Simulation summary

Formula & System & Functional & Remark & Result \\
\hline
t-phase ZrO2 (space group P42/nmc) with 3.12 cation% Ge and 3.12 cation% Ti & 0 GPa, Zr30GeTiO64 quasirandom supercell, single configuration & r²SCAN & the same calculation in r2SCAN+rVV10 missed its lab check; the cell is held, and may deform if free & ε_r^S (static, mean) 50.2; lowest principal static dielectric constant at constant strain 18.8; intermediate principal component of the static permittivity tensor (clamped) 64.7; highest principal component of the static clamped-strain permittivity 67.2 \\
Pca2₁ ZrO2 with 6.25% La on cation sites and 3.12% F on anion sites & 0 GPa, Zr30La2O62F2 quasirandom supercell, single configuration & r²SCAN & - & ε_r^S (static, mean) 26.7; ε_a at fixed strain (static, long axis) 21.9; ε_22(0), electronic plus ionic, at fixed strain 28.7; static dielectric constant along the polar c axis at fixed strain 29.5 \\
PbTiO3 (perovskite) & (001) film at +3% biaxial strain, space group Amm2, pseudocubic axes a ≤ b, single domain at 0 K and fixed strain & LDA & the same calculation in r2SCAN+rVV10 missed its lab check; functionals give different space groups; the cell is polar, so this may be a frozen ferroelectric's response & average static permittivity ⟨ε_s⟩ 148; out-of-plane static κ 114; static relative permittivity along the a axis 164; b-axis static dielectric constant 164; ε_c(0) 114 \\
rock-salt MgO with 4 Be for Mg in 16 formula units & lowest arrangement found, stress-free, space group Pmn21, pseudocubic axes a ≤ b ≤ c, single domain at 0 K and fixed strain & r2SCAN+rVV10 with PBEsol's Born charges and ε∞ & this method missed its lab check; r2SCAN+rVV10 misses the rise in permittivity seen in real (Be,Mg)O films & average static permittivity ⟨ε_s⟩ 8.55; static relative permittivity along the a axis 8.51; b-axis static dielectric constant 8.51; ε_c(0) 8.63 \\
perovskite BaTiO3 (1 V_Ba + 2 H_i, 8-f.u. supercell) & lowest-energy config. found, stress = 0, SG P1, pseudocubic a ≤ b ≤ c, single domain, 0 K, const. strain & LDA & the same calculation in r2SCAN+rVV10 missed its lab check; the cell is polar, so this may be a frozen ferroelectric's response & average static permittivity ⟨ε_s⟩ 56.6; static relative permittivity along the a axis 95.7; b-axis static dielectric constant 39.2; ε_c(0) 35.0 \\
Si-doped, O-deficient polar orthorhombic Pca2_1 HfO2 with Si on 6.25% of cation sites and uncompensated vacancies on 3.12% of O sites & 0 GPa, Hf30Si2O62 quasirandom supercell, single configuration & r²SCAN & not checked against measurements & ε_r^S (static, mean) 22.4; orientationally averaged ε_∞ 4.96; ε_a at fixed strain (static, long axis) 19.3; ε_22(0), electronic plus ionic, at fixed strain 24.6; static dielectric constant along the polar c axis at fixed strain 23.4 \\
Sc/P co-substituted Pca2₁ HfO2 (Sc on 9.38% of cation sites, P on 9.38% of cation sites) & 0 GPa, Hf26Sc3P3O64 quasirandom supercell, single configuration & HSE & - & ε_r^S (static, mean) 21.0; ε_a at fixed strain (static, long axis) 18.7; ε_22(0), electronic plus ionic, at fixed strain 20.6; static dielectric constant along the polar c axis at fixed strain 23.9 \\
tetragonal (P42/nmc) Hf0.5Zr0.5O2 with uncompensated vacancies on 1.56% of the O sites & clamped to the polar phase's (001) plane at -2% biaxial strain, in its own lowest orientation, one quasi-random Hf16Zr16O63 cell & LDA & the same calculation in r2SCAN+rVV10 missed its lab check; functionals disagree widely & ε_r^S (static, mean) 46.3; out-of-plane static permittivity at constant strain, with the four-fold axis perpendicular to the film 19.0; lowest principal static dielectric constant at constant strain 19.0; intermediate principal component of the static permittivity tensor (clamped) 52.6; highest principal component of the static clamped-strain permittivity 67.3 \\